Simulation summary

formula, symmetry, theory, cell volume per atom [A^3/atom]
Mn3Sb, Cmcm, DFT (r2SCAN), 18.2